First-principles data

Formula, System, Method, Remark, Result
8-formula-unit CaTiO3 perovskite supercell with 4 Sr substituted for Ca and 4 Zr for Ti, "single SQS, zero stress, space group P1", r2SCAN+rVV10, not checked against measurements, effective coordination number of Sr 9.3; largest displacement of Sr from its ideal site 0.24 Å; mean bond length of Ti 1.942 Å; shortest bond of Ti 1.809 Å; effective coordination number of Ti 5.3; largest displacement of Ti from its ideal site 0.22 Å
bare monoclinic HfO2(001), "intact adsorbed GeH4, coverage 0.95 per nm²", r2SCAN on r2SCAN+rVV10 geometries, "the surface is metastable, as it has a lower form; at best metastable, as a reacted form is lower", shift of the vacuum level by the adsorbate (relative to the adsorbate-free surface) -0.54 eV